DFT results

At the HSE level, interfacial indium impurity on silicon lattice sites, Er3Si5(0001) on Si(111) (2D concentration of 1.3×10¹⁴ atoms per cm²) (remark: an idealized interface; the same calculation in r2SCAN failed its lab check) shows a site energy w.r.t. the main interface site (substitutional, bulk-like Si) of 1.17 eV, an energy difference ΔE (substitutional site in the 3rd Si atomic plane minus main interfacial site) of 0.61 eV, an energy at the substitutional site in the second Si atomic layer relative to the main interface site of 0.00 eV, a dopant energy on the Si lattice site in the second Er3Si5 atomic layer from the interface, relative to the primary interface site of 0.10 eV and a ΔE (substituting for Si in bulk Er3Si5, relative to the main interface site) of -0.08 eV.
At the HSE level, In in place of Si at the interface of PtSi(001) on Si(001) (0.84×10¹⁴ per cm²) (remark: an idealized interface; the same calculation in r2SCAN failed its lab check) shows a site energy w.r.t. the main interface site (substitutional, bulk-like Si) of 1.95 eV, an energy difference ΔE (substitutional site in the 3rd Si atomic plane minus main interfacial site) of 1.40 eV, a dopant energy on the Si lattice site in the second PtSi atomic layer from the interface, relative to the primary interface site of 0.00 eV and a ΔE (substituting for Si in bulk PtSi, relative to the main interface site) of 0.50 eV.
According to HSE, In in place of Si at the interface of NiSi(101) on Si(111) (1.95×10¹⁴ per cm²) (remark: an idealized interface; the same calculation in r2SCAN failed its lab check) has a site energy w.r.t. the main interface site (substitutional, bulk-like Si) of 1.60 eV, an energy difference ΔE (substitutional site in the 3rd Si atomic plane minus main interfacial site) of 1.26 eV, a relative energy E_rel at the silicon site in the 1st atomic plane of NiSi (main interface site taken as zero) of 0.00 eV and a ΔE (substituting for Si in bulk NiSi, relative to the main interface site) of 1.01 eV.
At the r²SCAN level, Al in place of Si at the interface of MoSi2(110) on Si(001) (1.12×10¹⁴ per cm²) (remark: an idealized interface; this method failed its lab check) shows a site energy w.r.t. the main interface site (substitutional, bulk-like Si) of 1.48 eV, an energy at the substitutional site in the seventh Si atomic layer relative to the main interface site of 1.41 eV, an energy difference ΔE (substitutional site in the 3rd Si atomic plane minus main interfacial site) of 0.62 eV, an E(Si site, 1st atomic layer of Si) − E(main interface site) of 0.50 eV, a dopant energy on the Si lattice site in the second MoSi2 atomic layer from the interface, relative to the primary interface site of 0.00 eV and a ΔE (substituting for Si in bulk MoSi2, relative to the main interface site) of 0.38 eV.
According to r²SCAN, Sn-for-Si substitution at the TiSi2(010)/Si(001) interface, TiSi2 in the C54 phase (2D concentration of 1.35×10¹⁴ atoms per cm²) (remark: the contact is strongly strained; an idealized interface; this method failed its lab check) has a site energy w.r.t. the main interface site (substitutional, bulk-like Si) of 0.49 eV, an energy at the substitutional site in the seventh Si atomic layer relative to the main interface site of 0.46 eV, an energy difference ΔE (substitutional site in the 3rd Si atomic plane minus main interfacial site) of 0.31 eV, an energy at the substitutional site in the second Si atomic layer relative to the main interface site of 0.00 eV, an E(Si site, 1st atomic layer of Si) − E(main interface site) of 0.09 eV and a segregation-profile energy at the Si site in the bulk-like region of C54-TiSi2, zero at the main interface site of 0.88 eV.
According to HSE, Ge(001)/NiGe(001) heterointerface with In atoms occupying Ge sites (2D concentration of 1.03×10¹⁴ atoms per cm²) (remark: the contact is strongly strained; this method puts another site lower; an idealized interface; the same calculation in r2SCAN failed its lab check) has a site energy w.r.t. the main interface site (substitutional, bulk-like Ge) of 1.04 eV, an energy difference ΔE (substitutional site in the 3rd Ge atomic plane minus main interfacial site) of 0.31 eV, an E(Ge site, 1st atomic layer of Ge) − E(main interface site) of 0.00 eV, an E_rel (replacing Ge, NiGe atomic layer 3, ref. main interface site) of -0.06 eV and a ΔE (substituting for Ge in bulk NiGe, relative to the main interface site) of 0.52 eV.
According to HSE, interfacial tellurium impurity on silicon lattice sites, NiSi(010) on Si(001) (2D concentration of 1.69×10¹⁴ atoms per cm²) (remark: a nearly equal site gives another shift; this method puts another site lower; a lone dopant may differ; an idealized interface; the same calculation in r2SCAN failed its lab check) has a site energy w.r.t. the main interface site (substitutional, bulk-like Si) of 1.16 eV, an energy difference ΔE (substitutional site in the 3rd Si atomic plane minus main interfacial site) of 0.42 eV, an energy at the substitutional site in the second Si atomic layer relative to the main interface site of -0.06 eV and a ΔE (substituting for Si in bulk NiSi, relative to the main interface site) of 1.27 eV.
At the r²SCAN level, H interstitial at the 7-fold CoSi2(001)/Si(001) interface (2D concentration of 1.69×10¹⁴ atoms per cm²) (remark: the contact is strongly strained; an idealized interface; this method failed its lab check) shows a ΔE (interstitial in Si bulk minus main interface site) of 1.91 eV, an energy at an interstitial site in the interface with respect to the main interfacial site of 0.00 eV and an energy difference, bulk interstitial in CoSi2 minus principal interface site of 0.99 eV.
At the r²SCAN level, N in place of As or P at the interface of In0.5Ga0.5P on GaAs(001) (1.56×10¹⁴ per cm²) shows a ΔE (substituting for As in bulk GaAs, relative to the main interface site) of 0.25 eV, an E(As site, 7th GaAs atomic layer) − E(main interface site) of 0.26 eV, an E_rel (replacing As, GaAs atomic layer 3, ref. main interface site) of 0.26 eV, a relative energy E_rel at the arsenic site in the 1st atomic plane of GaAs (main interface site taken as zero) of 0.09 eV, a dopant energy on the P lattice site in the second In0.5Ga0.5P atomic layer from the interface, relative to the primary interface site of 0.00 eV and a ΔE (substituting for P in bulk In0.5Ga0.5P, relative to the main interface site) of 0.01 eV.
At the HSE level, F as an interstitial at the interface of SiO2 on Si(001), rough model (1.69×10¹⁴ per cm²) (remark: another sort of site lies lower; energies inside the insulator are largely the cost of charging the slab; a lone dopant may differ; an idealized interface; this method failed its lab check) shows a ΔE (interstitial in Si bulk minus main interface site) of 1.74 eV, an energy at an interstitial site in the interface with respect to the main interfacial site of 0.00 eV and a ΔE_site (O-substitutional, at interface, main interface site = 0) of -0.17 eV.
At the HSE level, Sb in place of Si at the interface of PtSi(001) on Si(001) (0.84×10¹⁴ per cm²) (remark: an idealized interface; the same calculation in r2SCAN failed its lab check) shows a site energy w.r.t. the main interface site (substitutional, bulk-like Si) of 1.16 eV, an energy difference ΔE (substitutional site in the 3rd Si atomic plane minus main interfacial site) of 0.35 eV, an E(Si site, 1st atomic layer of Si) − E(main interface site) of 0.00 eV and a ΔE (substituting for Si in bulk PtSi, relative to the main interface site) of 1.80 eV.
At the r²SCAN level, Te_Ge or Te_Si at the Si0.75Ge0.25/Si(110) interface (2D concentration of 1.19×10¹⁴ atoms per cm²) (remark: the alloy is an ordered stand-in) shows a ΔE (substituting for Ge in bulk Si0.75Ge0.25, relative to the main interface site) of -0.01 eV and a ΔE (substituting for Si in bulk Si0.75Ge0.25, relative to the main interface site) of 0.09 eV.
At the r²SCAN level, germanium sitting on gallium or indium sites where the In0.5Ga0.5As layer meets the underlying InP(001) (2D concentration of 1.43×10¹⁴ atoms per cm²) shows a ΔE (substituting for In in bulk InP, relative to the main interface site) of 0.17 eV, an E(In site, 7th InP atomic layer) − E(main interface site) of 0.17 eV, an E_rel (replacing In, InP atomic layer 3, ref. main interface site) of 0.14 eV, a relative energy E_rel at the indium site in the 1st atomic plane of InP (main interface site taken as zero) of 0.09 eV, a dopant energy on the In lattice site in the second In0.5Ga0.5As atomic layer from the interface, relative to the primary interface site of 0.00 eV and a dopant energy on the Ga lattice site in the second In0.5Ga0.5As atomic layer from the interface, relative to the primary interface site of 0.04 eV.
At the r²SCAN level, beryllium sitting on aluminum or indium sites where the In0.5Al0.5As layer meets the underlying InP(001) (2D concentration of 1.43×10¹⁴ atoms per cm²) shows a ΔE (substituting for Al in bulk In0.5Al0.5As, relative to the main interface site) of 0.03 eV.
At the r²SCAN level, interfacial aluminum impurity on silicon lattice sites, Sc3Si5(11-20) on Si(001) (2D concentration of 1.12×10¹⁴ atoms per cm²) (remark: a nearly equal site gives another shift; an idealized interface; this method failed its lab check) shows a site energy w.r.t. the main interface site (substitutional, bulk-like Si) of 1.08 eV, an energy at the substitutional site in the seventh Si atomic layer relative to the main interface site of 0.88 eV, an energy difference ΔE (substitutional site in the 3rd Si atomic plane minus main interfacial site) of 0.40 eV, an energy at the substitutional site in the second Si atomic layer relative to the main interface site of 0.10 eV, an E(Si site, 1st atomic layer of Si) − E(main interface site) of 0.00 eV and an E_rel (replacing Si, Sc3Si5 atomic layer 3, ref. main interface site) of 0.09 eV.
At the HSE level, Ti5Si3(0001)/Si(111) interface with Pt substituted for Ti (2D concentration of 1.95×10¹⁴ atoms per cm²) (remark: another sort of site lies lower; the contact is strongly strained; a lone dopant may differ; an idealized interface; the same calculation in r2SCAN failed its lab check) shows a relative energy E_rel at the titanium site in the 1st atomic plane of Ti5Si3 (main interface site taken as zero) of 0.00 eV and a ΔE (substituting for Ti in bulk Ti5Si3, relative to the main interface site) of 1.19 eV.
According to r²SCAN, interfacial gallium impurity on germanium lattice sites, NiGe(010) on Ge(001) (2D concentration of 1.55×10¹⁴ atoms per cm²) (remark: an idealized interface; this method failed its lab check) has a site energy w.r.t. the main interface site (substitutional, bulk-like Ge) of 0.62 eV, an energy at the substitutional site in the seventh Ge atomic layer relative to the main interface site of 0.58 eV, an energy difference ΔE (substitutional site in the 3rd Ge atomic plane minus main interfacial site) of 0.44 eV, an E(Ge site, 1st atomic layer of Ge) − E(main interface site) of 0.18 eV, a dopant energy on the Ge lattice site in the second NiGe atomic layer from the interface, relative to the primary interface site of 0.00 eV and an E_rel (replacing Ge, NiGe atomic layer 3, ref. main interface site) of 0.03 eV.
At the r²SCAN level, interfacial selenium impurity on silicon lattice sites, PtSi(110) on Si(111) (2D concentration of 1.3×10¹⁴ atoms per cm²) (remark: an idealized interface; this method failed its lab check) shows a site energy w.r.t. the main interface site (substitutional, bulk-like Si) of 1.95 eV, a substitutional dopant energy in the sixth silicon atomic layer from the interface, referenced to the primary interface site of 1.89 eV, an energy difference ΔE (substitutional site in the 3rd Si atomic plane minus main interfacial site) of 1.28 eV, an energy at the substitutional site in the second Si atomic layer relative to the main interface site of 0.79 eV, an E(Si site, 1st atomic layer of Si) − E(main interface site) of 0.81 eV and an energy at an interstitial site in the interface with respect to the main interfacial site of 0.05 eV.
At the HSE level, interstitial H at the Si/Si0.75Ge0.25(001) interface (2D concentration of 1.66×10¹⁴ atoms per cm²) (remark: the alloy is an ordered stand-in) shows an energy difference, bulk interstitial in Si0.75Ge0.25 minus principal interface site of 0.04 eV, an energy at an interstitial site in the interface with respect to the main interfacial site of 0.00 eV and a ΔE (interstitial in Si bulk minus main interface site) of 0.00 eV.
At the r²SCAN level, interfacial oxygen interstitial in the CoSi2(001)/Si0.5Ge0.5(001) contact (2D concentration of 1.62×10¹⁴ atoms per cm²) (remark: the contact is strongly strained; an idealized interface; this method failed its lab check) shows an energy difference, bulk interstitial in Si0.5Ge0.5 minus principal interface site of 0.11 eV, an energy at an interstitial site in the interface with respect to the main interfacial site of 0.00 eV, a ΔE (substituting for Co in bulk CoSi2, relative to the main interface site) of 1.31 eV and an energy difference, bulk interstitial in CoSi2 minus principal interface site of 1.35 eV.
According to r²SCAN, Al_Ge or Al_Si at the Si0.5Ge0.5/Si(111) interface (2D concentration of 1.95×10¹⁴ atoms per cm²) (remark: the alloy is an ordered stand-in) has a site energy w.r.t. the main interface site (substitutional, bulk-like Si) of 0.31 eV, a substitutional dopant energy in the sixth silicon atomic layer from the interface, referenced to the primary interface site of 0.30 eV, an energy difference ΔE (substitutional site in the 3rd Si atomic plane minus main interfacial site) of 0.27 eV, an E(Si site, 1st atomic layer of Si) − E(main interface site) of 0.16 eV, a relative energy E_rel at the silicon site in the 1st atomic plane of Si0.5Ge0.5 (main interface site taken as zero) of 0.02 eV and a dopant energy on the Ge lattice site in the second Si0.5Ge0.5 atomic layer from the interface, relative to the primary interface site of 0.03 eV.
At the r²SCAN level, interfacial tellurium impurity on germanium lattice sites, NiGe(010) on Ge(001) (2D concentration of 1.55×10¹⁴ atoms per cm²) (remark: a lone dopant may differ; an idealized interface; this method failed its lab check) shows a site energy w.r.t. the main interface site (substitutional, bulk-like Ge) of 1.34 eV, an energy at the substitutional site in the seventh Ge atomic layer relative to the main interface site of 1.32 eV, an energy difference ΔE (substitutional site in the 3rd Ge atomic plane minus main interfacial site) of 0.53 eV, an energy at the substitutional site in the second Ge atomic layer relative to the main interface site of 0.00 eV, an E(Ge site, 1st atomic layer of Ge) − E(main interface site) of 0.08 eV and a dopant energy on the Ge lattice site in the second NiGe atomic layer from the interface, relative to the primary interface site of 0.25 eV.